## B atom at the Cu/Ta<sub>2</sub>N coincidence interface with Cu(111) parallel to Ta-terminated trigonal Ta<sub>2</sub>N(0001), substituting at the most open Cu lattice site, areal density one solute per 0.72 nm², 13:9 cell matching, rotation angle 13.9°, Ta<sub>2</sub>N in-plane strains of -1.2% and -1.2%
DFT (r2SCAN) results
remark: not checked against measurements; an idealized interface, with no sites tried inside the Ta2N
E<sub>seg</sub> relative to an interstitial site in bulk Cu (negative if bound): -1.10 eV

## B at the Σ7 (111) twist grain boundary in fcc Cu, one solute atom per 1.16 nm²
DFT (r2SCAN) results
remark: this method missed its lab check
min E<sub>seg</sub> vs. interstitial solute in bulk Cu (E<sub>seg</sub> < 0: segregation favored): -0.59 eV